DFT results

formula	symmetry	method	net spin moment [Bohr magnetons per atom]
LiPO3	Pna21	r2SCAN+rVV10	0.00
Li2NiCoO4	P2/m	r2SCANh	0.12
Ti6InSe	Pm-3	r2SCAN meta-GGA	0.53
TlCu4Te4 (thallium copper telluride)	C2/m	r2SCAN+rVV10	0.00
Ga3Si5P2	I-4m2	r2SCAN meta-GGA	0.00
BaHg2I2 (barium mercury iodide)	P-3m1	r2SCAN+rVV10	0.00
RuMo2Se4 (ruthenium molybdenum selenide)	P-1	r2SCAN meta-GGA	0.00
Ca2MgBiH4 (calcium magnesium bismuth hydride)	P4/mmm	DFT (PBE)	0.00
ScCoP (scandium cobalt phosphide)	Pnma	DFT (PBEsol)	0.00
GeAs	P63/mmc	r2SCAN+rVV10	0.00
YCI	C2/m	r2SCAN+D4	0.00
Hf2TcAl	Fm-3m	r2SCAN meta-GGA	0.00
NaGaTe2 (sodium gallium telluride)	Fdd2	r2SCAN+rVV10	0.00
U-Ni-Ga compound U4NiGa12	Im-3m	r2SCAN meta-GGA	0.00
Ca-Ir-Al compound Ca2Ir3Al9	Cmcm	r2SCAN meta-GGA	0.00
Bi2Ti2S5 (bismuth titanium sulfide)	P-3m1	r2SCAN+D4	0.00